Calculated properties

Compound, Space group, Method, Result
Fe8O9(OH)6, No. 5, HSE06+D3, calculated minimum direct energy gap 3.42 eV; density 4.45 g cm⁻³; energy relative to the most stable decomposition products 50 meV per atom
RhVS3, No. 161, r2SCAN+rVV10, heat of formation -0.90 eV atom⁻¹
NbVO4F2, No. 2, r2SCAN+rVV10, density 4.27 g cm⁻³; energy relative to the most stable decomposition products 51 meV per atom; cohesive energy Ec 5.96 eV atom⁻¹
SrY2NiO5, No. 14, r2SCAN+U, total magnetic moment per atom 0.00 μB per atom